Calculated properties

- V_O–S complex near the a-HfO2/a-Al2O3 interface, 0.1 Å into the a-Al2O3 from interface 1: HSE (remark: one site in one model; the passivant doesn't stay bonded at the defect; its depth differs with its charge) M_tot (spin) for charge state +5 1 μ_B, shortest bond length of the S atom, to O, charge state +5 1.503 angstrom, IAO charge on the sulfur atom (q = +5) 1.28 e, peak single-atom spin from Hirshfeld population analysis, on S, in the +5 charge state 0.55 μ_B
- Ru (space group P63/mmc), cleavage through a sheet of Al on Ru sites in the (0001) plane, 7.9 Al per nm² or 1 per 2 primitive cells of the plane, neutral cell, cut between atomic planes 2.13 Å apart: r²SCAN (remark: this method missed its lab check; r2SCAN probably overstates the clean faces' magnetism) relaxed ΔW_sep per Al atom (bulk-to-surface E_seg, negative if embrittling) -0.81 eV, relaxed (W_sep − W_sep,pure)/W_sep,pure -17.8 %
- unsupported 6-cation-layer ZrO2 (-111) slab cleaved from the monoclinic P21/c phase, with 2 H2O taken up on each face, doped with 1 Ge for Zr per 44 Å² cell, dopants in the middle layers: r2SCAN on r2SCAN+rVV10 geometries (remark: not checked against measurements; sensitive to the arrangement of H) absolute change in vacuum-level offset upon doping 0.00 eV
- wurtzite AlN with Zn on 4.17% of the cation sites and O on 4.17% of the anion sites, stress-free, one quasi-random Al46Zn2N46O2 cell, lowest unconstrained path found for polarization reversal in 48 formula units: r2SCAN+rVV10 (remark: not checked against measurements) switching barrier Eb 90.2 meV per formula unit
- zincblende SiC, W substituting for Si (WSi), 3C polytype, charge +1, spin 1/2, about D2d symmetry, nucleus: Si with 4 C at 1.88 to 1.89 Å, 6.18 Å from the atom with the most spin, mean of 8 alike: HSE (remark: the isotropic part lacks core polarization) ²⁹Si Fermi contact term -2.04 MHz, anisotropic part b of the silicon-29 hyperfine interaction (where A∥ = a + 2b) -0.15 MHz
- antipolar Pbca phase of Hf0.5Zr0.5O2 with Ba and Ta substituted on 6.25% and 12.5% of the cation sites, respectively, zero stress, one Hf13Zr13Ta4Ba2O64 special quasirandom structure (SQS): r2SCAN+rVV10 effective CN of Ba 7.0, mean bond length around Ba 2.512 angstrom, effective CN of O 3.2, mean bond length around O 2.127 angstrom
- cubic Y2O3, Sb substituting for Y (SbY), charge -3, spin 1/2, on the Y site with 6 O at a mean 2.28 Å, about C2 symmetry, nucleus: Y with 6 O at 2.15 to 2.36 Å, 3.67 Å from the atom with the most spin, mean of 2 alike: PBEsol on HSE06 geometries (remark: this charge is never the stable one) net unpaired spin inside the atomic Voronoi polyhedron 0.006 electrons
- dissociation of adsorbed CO into C* and O* on Rh(100): rev-vdW-DF2 d(C–O) at the transition state for the bond being cleaved 1.87 angstrom, abs(ν_imag) at the TS, rigid slab 427 1/cm, net adsorbate charge at the transition state from Bader analysis -1.01 e, ZPE correction to Ea,fwd -0.06 eV
- wurtzite AlN (space group P63mc, hexagonal), B–Ge complex (BAl–GeAl), charge state -1, Cs symmetry: PBEsol at r2SCAN's lattice shortest B–N bond length at the defect 1.394 angstrom
- gaseous ZrCl3(dmae), name: trichloro(2-dimethylaminoethoxo)zirconium: binary-encounter-Bethe (BEB) theory on G0W0 levels//ωB97X-D3(BJ) (remark: not checked against measurements) Maxwellian-averaged ionization rate coefficient at an electron temperature of 2 eV 5.5e-16 m³/s, Maxwellian-averaged ionization rate coefficient at an electron temperature of 3 eV 5.2e-15 m³/s, Maxwellian-averaged ionization rate coefficient at an electron temperature of 5 eV 3.7e-14 m³/s, Maxwellian-averaged ionization rate coefficient at an electron temperature of 10 eV 2e-13 m³/s
- Ge(001)-(2×1)-F surface, reaction H2(g) + F* → H* + HF(g) (exchange with a surface group; the two bonds swap partners) at a surface Ge atom, 2.56 nm² simulation cell: rev-vdW-DF2//r2SCAN+rVV10 (remark: not checked against measurements) adsorption energy of the reactant before it reacts (negative values mean binding) -0.06 eV, reaction energy ΔE, separated reactants → separated products 0.16 eV, reaction energy from separated reactants to adsorbed products, before desorption -0.31 eV, desorption energy of the gaseous product 0.47 eV
- clean Mo(110) surface, Si atom (bonded to 2 H and 2 N, and to 4 Mo of the surface) of intact adsorbed SiH2(NEt2)2, θ = 0.65 nm⁻²: PBEsol ΔSCF on r2SCAN+rVV10 geometries (remark: not checked against measurements; at best metastable, as a reacted form is lower) core-level Si 2p3/2 binding-energy shift (relative to Si bonded to 2 H and 2 N in gaseous SiH2(NEt2)2, after adding the adsorbate-free surface's work function) -0.65 eV